Computed values

- Zn2SnO4 (P4122), Cr_Zn, on the 4a site with 6 O neighbours at a mean 2.13 Å: DD-RSH-CAM (remark: this charge state isn't settled) distance from the Cr atom to its nearest neighbour, O (charge +4) 1.86 Å, displacement of the Cr atom from the lattice site (charge +4) 0.04 Å, distance from the Cr atom to its nearest neighbour, O (charge +3) 1.86 Å, displacement of the Cr atom from the lattice site (charge +3) 0.05 Å, distance from the Cr atom to its nearest neighbour, O (charge +1) 1.98 Å, displacement of the Cr atom from the lattice site (charge +1) 0.09 Å